First-principles data

TaNb3As2Sb2 [Cm, monoclinic] by WC -> density of states within about 0.2 eV of the Fermi level 0.233 states/eV per atom
Ti3Co3GeSi2 [P-62m] by LDA -> density of states within about 0.2 eV of the Fermi level 0.740 states/eV per atom
CsHgCl3 [Pm-3m, cubic], at the lattice parameters of CsPbCl3 by PBE (remark: doubtful) -> density of states within about 0.2 eV of the Fermi level 0.097 states/eV per atom
RuNiAl2 [Cmmm, orthorhombic], under uniaxial strain of +1% in the [100] direction by PBEsol -> density of states within about 0.2 eV of the Fermi level 0.242 states/eV per atom, energy relative to the unstrained cell 0.934 meV/atom, uniaxial stress, positive in tension 2.523 GPa
HfNiSi2 [Pmn21], +1.5% biaxial strain in the (001) plane, other dimensions held by WC -> density of states within about 0.2 eV of the Fermi level 0.303 states/eV per atom, energy relative to the unstrained cell 7.938 meV/atom, mean in-plane stress, positive in tension 5.714 GPa
orthorhombic NiGe [Pnma, orthorhombic], under uniaxial strain of +0.8% in the [100] direction by PBEsol -> density of states within about 0.2 eV of the Fermi level 0.300 states/eV per atom, energy relative to the unstrained cell 0.378 meV/atom, uniaxial stress, positive in tension 1.229 GPa
LaPd2Ge2 [I4/mmm], -4.5% uniaxial strain along [001], other dimensions held by revTPSS -> density of states within about 0.2 eV of the Fermi level 0.475 states/eV per atom
ordered Sn0.5Ge0.5 [Pmna, orthorhombic] by PBEsol -> density of states within about 0.2 eV of the Fermi level 0.106 states/eV per atom
Ga2NAs [P3m1, trigonal] by RPBE -> density of states within about 0.2 eV of the Fermi level 0.148 states/eV per atom
GaBi [P4/mmm, tetragonal], at the lattice parameters of GaSb by SCAN -> density of states within about 0.2 eV of the Fermi level 0.397 states/eV per atom, mean Fermi velocity 12.31 10⁵ m/s
SnGe6Pb [P3m1], +0.75% biaxial strain in the (0001) plane by vdW-DF-cx -> density of states within about 0.2 eV of the Fermi level 0.090 states/eV per atom
LaTiPb [P6_3/mmc, hexagonal] by PBEsol -> density of states within about 0.2 eV of the Fermi level 1.125 states/eV per atom
IrPdGe [P4/nmm, tetragonal] by LDA (VWN) -> density of states within about 0.2 eV of the Fermi level 0.671 states/eV per atom
fcc Pt by r2SCAN -> density of states within about 0.2 eV of the Fermi level 1.749 states/eV per atom, mean Fermi velocity 4.360 10⁵ m/s, melting point 1577 K [experiment: melting point = 2045 K (cubic)]
ordered Sn0.5Ge0.5Pb2 [P3m1, trigonal], P = 0.5 GPa by MS2 -> density of states within about 0.2 eV of the Fermi level 0.217 states/eV per atom
Hf2Ru3N5 [I4/mmm] by LDA -> density of states within about 0.2 eV of the Fermi level 0.833 states/eV per atom, spin polarisation near the Fermi level 1.27 %, largest spin moment on one atom 0.222 μB